Calculated properties

Formula	Symmetry	System	Functional	Result
Ge2Pd6S	P-62m	Mn atom occupying a Pd lattice site (Mn_Pd) (4-fold site), 8.33% Mn doping	HSE06 hybrid DFT	D(E) averaged from about 0.4 eV below to about 0.4 eV above E_F 0.327 states/eV per atom; spin polarisation near the Fermi level 7.65 %; net magnetic moment of the simulation cell (spin only) 3.969 μB; max. atomic spin moment m_s 4.159 μB
Cu4GaGe	Imma	-	DFT (PBEsol)	D(E) averaged from about 0.4 eV below to about 0.4 eV above E_F 0.227 states/eV per atom; polycrystalline shear modulus in the Voigt-Reuss-Hill approximation 54.86 GPa; Hill Young's modulus E_H 145.1 GPa; Poisson's ratio (Hill) 0.322
C2InSnY4	P-6m2	-	OFR2	D(E) averaged from about 0.4 eV below to about 0.4 eV above E_F 0.510 states/eV per atom
Mo4NbTa3	P4/mmm	Zr atom occupying a Ta lattice site (Zr_Ta) (site 3 of 3), 1 out of 12	r2SCAN meta-GGA	D(E) averaged from about 0.4 eV below to about 0.4 eV above E_F 0.760 states/eV per atom
AlCu3Y2Zn4	P-4m2	Pb atom occupying an Al lattice site (Pb_Al), 1 out of 4	SOGGA11	D(E) averaged from about 0.4 eV below to about 0.4 eV above E_F 0.538 states/eV per atom
Cu8NbV3	C2/m	-	r2SCAN meta-GGA	D(E) averaged from about 0.4 eV below to about 0.4 eV above E_F 0.689 states/eV per atom; mixing energy relative to NbCu2 and VCu2 in the Immm structure 1.442 meV per atom
Au2BiCu2Sn	I4mm	-	DFT (PBEsol)	D(E) averaged from about 0.4 eV below to about 0.4 eV above E_F 0.342 states/eV per atom
In5IrZr	P4/mmm	neutral Zr self-interstitial (Zr_i), periodic cell with 28 atoms	DFT (PBEsol)	D(E) averaged from about 0.4 eV below to about 0.4 eV above E_F 0.466 states/eV per atom
Al4GdGe2Ni	R-3m	Sn atom occupying a Ge lattice site (Sn_Ge), 1 out of 8	BEEF-vdW	D(E) averaged from about 0.4 eV below to about 0.4 eV above E_F 0.320 states/eV per atom; spin polarisation near the Fermi level -20.17 %; net magnetic moment of the simulation cell (spin only) 27.65 μB; max. atomic spin moment m_s 6.744 μB
CdRhF6	R-3	-	DFT (PBEsol)	D(E) averaged from about 0.4 eV below to about 0.4 eV above E_F 0.617 states/eV per atom; spin polarisation near the Fermi level -59.43 %; max. atomic spin moment m_s 0.580 μB
PPt3Se4Y8	R-3m	Co atom occupying a Pt lattice site (Co_Pt), 1 out of 6	DFT (PBEsol)	D(E) averaged from about 0.4 eV below to about 0.4 eV above E_F 0.628 states/eV per atom
As3Cd4K	R-3m	S atom occupying an As lattice site (S_As) (8-fold site), 1 out of 12	HSE06 hybrid DFT	D(E) averaged from about 0.4 eV below to about 0.4 eV above E_F 0.092 states/eV per atom